Computed values

HSE06 run on scheelite CaWO4(101) surface, slab thickness = 14.2 Å finished: calculated smallest direct gap = 5.659 eV
r2SCAN+SOC run on TiRuRhAl (space group No. 216), Si_Al defect, 1 in every 8 substituted finished: DOS near EF (about ±0.4 eV) = 0.350 states/eV per atom
r²SCAN run on Mg2La3Al7 (space group No. 166), neutral V_La defect (20-fold site), 48 atoms/cell finished: mean outward displacement of first-shell atoms from the defect site = -0.030 angstrom, maximum displacement of a host atom from its unrelaxed position = 0.207 angstrom
r2SCAN+rVV10 run on SnS (space group Cmc21) finished: formation energy = -0.57 eV atom⁻¹; vs observed: SnS (herzenbergite, Pnma): formation enthalpy = -24 kcal/mol
HISS run on CaAuAs(11-20) surface (space group No. 186), slab thickness = 8.8 Å finished: conduction band minimum below the vacuum level = 3.28 eV
vdW-DF-cx run on HgZn4S3Se2 (space group Imm2), (100) surface, 7.9 Å film finished: conduction band minimum below the vacuum level = 3.94 eV
HSE06 run on Mg2CoWO6 (space group No. 146), neutral Li_i defect, 40 atoms/cell finished: maximum displacement of a host atom from its unrelaxed position = 0.386 angstrom
rVV10 run on TaSe2 (space group C2/m) finished: DOS near EF (about ±0.4 eV) = 0.517 states/eV per atom
GGA-PBEsol run on Al5P4Sb(100) surface (space group No. 82), slab thickness = 4.4 Å finished: surface energy σ = 1.11 J/m²
WC run on tetragonal Rb2KInF6, Pb_In defect, 1 in every 4 substituted finished: total spin moment ms of the cell = 1 μB, largest local spin magnetic moment μ_spin = 0.164 μB
GGA-PBEsol run on Ti2Co7 (space group Fmmm), (001) surface, 11.6 Å film finished: surface energy σ = 2.66 J/m²
r²SCAN run on CoPt3Ni2Al6 (space group No. 12), Cd_Al defect (next to 2 Co, 2 Ni and 4 Pt), 1 in every 12 substituted (remark: not the ground state) finished: energy of substitution = 1.60 eV
r²SCAN run on Ca3Zn8In3 (space group No. 12), neutral V_In defect (12-fold site), 28 atoms/cell finished: mean outward displacement of first-shell atoms from the defect site = -0.040 angstrom, maximum displacement of a host atom from its unrelaxed position = 0.181 angstrom
GGA-PBEsol run on IrCo2Ga(110) surface (space group No. 216), slab thickness = 4.1 Å (remark: doubtful) finished: spin polarization near EF = -60.37 %
GGA-PBEsol run on Sc2ZrGa2 (space group P4/mbm), (101) surface, 12.3 Å film (remark: doubtful: the cells may differ in a second way, such as a distortion that only some of them made, so their differences needn't come from the stated change) finished: surface energy σ = 1.55 J/m²
GGA-PBEsol run on BaIrO3 (space group P63mc), (10-10) surface, 4.9 Å film finished: DOS near EF (about ±0.2 eV) = 0.357 states/eV per atom
LDA run on Cd3HgS4 (space group Amm2) (remark: doubtful: it includes the strain energy of another functional's geometry) finished: mixing energy relative to HgS and CdS in the P42/mnm structure = 3.146 meV per atom
HSE06 run on NiC4N6 (space group No. 136), Sb_Ni defect, 1 in every 4 substituted finished: calculated largest gap near EF = 3.114 eV, calculated energy gap between occupied and unoccupied states = 0.000 eV, total spin moment ms of the cell = 5 μB, largest local spin magnetic moment μ_spin = 1.709 μB
SG4 run on Mg2Al3GaO8 (space group No. 166) finished: G_Hill = 93.03 GPa, modulus of elasticity (Hill average) = 239.6 GPa, highest zone-center phonon frequency of the computed cell = 727.1 cm⁻¹, mixing energy relative to MgAl2O4 and MgGa2O4 in the Fd-3m structure = 5.416 meV per atom, Poisson's ratio (Hill) = 0.288, longitudinal sound speed in the polycrystalline material = 8.841 km/s
HISS run on Hf2Ni2Sn(100) surface (space group No. 136), slab thickness = 10.5 Å finished: calculated bandgap = 0.00 eV
GGA-PBEsol run on Al3BN2P2(11-20) surface (space group No. 156), slab thickness = 4.9 Å finished: surface energy σ = 0.98 J/m²
r2SCAN+rVV10 run on CGe3 (space group No. 59) finished: DOS near EF (about ±0.4 eV) = 0.052 states/eV per atom
GGA-PBEsol run on LaMn4Al8 (space group No. 12), Pb_Al defect (10-fold site), 1 in every 16 substituted (remark: not the ground state) finished: DOS near EF (about ±0.4 eV) = 0.695 states/eV per atom, spin polarization near EF = -19.75 %, total spin moment ms of the cell = 17.58 μB, largest local spin magnetic moment μ_spin = 2.331 μB
LDA run on Ru2Al3 (space group I4/mmm) finished: DOS near EF (about ±0.4 eV) = 0.341 states/eV per atom